Computed values

According to r2SCAN+U, CaV2O4 (space group P2_1/c, monoclinic) has a bulk modulus of 183 GPa.

At the r2SCAN level, NiPt (space group Pmmn, orthorhombic) shows a bulk modulus of 231 GPa.

At the r2SCAN level, BiGaSbO6 (space group P-31c, trigonal) shows a bulk modulus of 160 GPa.

At the r2SCAN level, V4ZnAlC2 (space group P-6m2) shows a bulk modulus of 177 GPa.

According to r2SCAN, SrGeIrO6 (space group P-31c, trigonal) has a bulk modulus of 112 GPa.

At the r2SCAN level, CaPd4Au8 (space group I4/mmm, tetragonal) shows a bulk modulus of 127 GPa.

According to r2SCAN, Ca2ZnSn3 (space group P6_3/mmc, hexagonal) has a bulk modulus of 43 GPa.

At the r2SCAN level, La2Ir3AgGe4 (space group P-4m2) shows a bulk modulus of 141 GPa.

According to r2SCAN, Na2CuAs (space group Cmcm, orthorhombic) has a bulk modulus of 34 GPa.

According to r2SCAN, Ca3MgIr3 (space group Cmcm) has a bulk modulus of 75 GPa.

At the r2SCAN level, LaY5S6 (space group C2/m, monoclinic) shows a bulk modulus of 97 GPa.

At the r2SCAN level, SrCa2MgAg4 (space group R-3m) shows a bulk modulus of 31 GPa.

At the r2SCAN level, V2SiC (space group P6_3/mmc, hexagonal) shows a bulk modulus of 220 GPa.

At the r2SCAN level, DyCu4In (space group F-43m) shows a bulk modulus of 118 GPa.

According to r2SCAN, SrLaRhO4 (space group I4mm, tetragonal) has a bulk modulus of 157 GPa.

According to r2SCAN+rVV10, Sr2NiPt (space group R3m) has a bulk modulus of 32 GPa.

At the r2SCAN level, ScPd2Au (space group Pmmn, orthorhombic) shows a bulk modulus of 152 GPa.

According to r2SCAN, YNiSn (space group P-62m) has a bulk modulus of 101 GPa.

According to r2SCAN, Ca3Ir4Si4 (space group I-43m, cubic) has a bulk modulus of 145 GPa.

At the r2SCAN+rVV10 level, C22H28Cd3N2O14P2 (space group P-1, triclinic) shows a bulk modulus of 31 GPa.

According to r2SCAN, zinc hexafluorostannate (space group Fm-3m, cubic) has a bulk modulus of 92 GPa.

At the r2SCAN level, ordered Mg0.2Zn0.8Rh (space group P4/mmm, tetragonal) shows a bulk modulus of 177 GPa.

According to r2SCAN, V6CrGe (space group Pm-3, cubic) has a bulk modulus of 179 GPa.

At the r2SCAN+rVV10 level, GaSe2 (space group P-1, triclinic) shows a bulk modulus of 22 GPa.